Computed values

Compound & Space group & Case & Functional & Result \\
\hline
La$_2$MgO$_2$S$_2$ & R$\bar{3}$m & temperature: 300 & Boltzmann equation in PET-MAD, on a structure that the potential relaxed and DFT didn't & direction-averaged lattice thermal conductivity at 300 K from the phonon BTE with a machine-learning interatomic potential 4.59 W/(m·K); largest principal value of the lattice thermal conductivity tensor at 300 K (machine learning interatomic potential, phonon BTE) 5.70 W/(m·K); LTC in the most thermally resistive direction at 300 K from the phonon Boltzmann equation with MLIP force constants 2.37 W/(m·K); κ$_L$,max/κ$_L$,min at 300 K (MLIP, BTE) 2.40; orientation-averaged phonon thermal conductivity at 300 K excluding phonon-isotope scattering (BTE with MLIP force constants) 4.62 W/(m·K); mean relative phonon linewidth at 300 K (BTE, machine-learning potential) 2.23 % \\
BaBeI$_4$ & Pnma & - & r2SCAN+rVV10 & magnetic moment per atom 0.00 μB/atom \\